Calculated properties

Y3Hf3CoTe2 [P-62m, No. 189] | r²SCAN | number of electrons in occupied 5s states per Te atom 1.6 | tellurium 5s band centre (filled states only, Fermi level at zero) -12.82 eV | number of electrons in occupied 5p states per Te atom 4.4 | tellurium 5p band centre (filled states only, Fermi level at zero) -4.63 eV
FeSb2F8 [P-1, No. 2] | r2SCAN+U+rVV10 | average partial charge on iron by Bader partitioning 1.63 e | average partial charge on antimony by Bader partitioning 2.26 e | average partial charge on fluorine by Bader partitioning -0.77 e